Within r2SCAN meta-GGA, Gd6Si3B in Amm2, No. 38 is found to have a magnetic moment of 4.71 μB/atom.
Ac2Sb3S2 in Cmcm, No. 63 was studied in r2SCAN meta-GGA, where its magnetic moment equals 0.00 μB/atom.
Within rev-vdW-DF2, Nb3S2 in I4/mmm, No. 139 is found to have a magnetic moment of 0.00 μB/atom.
Within HSE06+D3, arsenolite (As4O6) is found to have a magnetic moment of 0.00 μB/atom.
Ba3LaTi4O12 in P63/mmc was studied in r2SCAN meta-GGA (remark: the magnetic order is undecided), where its magnetic moment equals 0.05 μB/atom.
Within r2SCAN meta-GGA, rutile-type OsO2 is found to have a magnetic moment of 0.00 μB/atom.
Ti4B2C2O in P6_3/mmc, No. 194 was studied in r2SCAN meta-GGA, where its magnetic moment equals 0.00 μB/atom.
IrRh2Ni2 in C2/m, No. 12 was studied in r²SCAN+rVV10 (remark: the magnetic order is undecided), where its magnetic moment equals 0.19 μB/atom.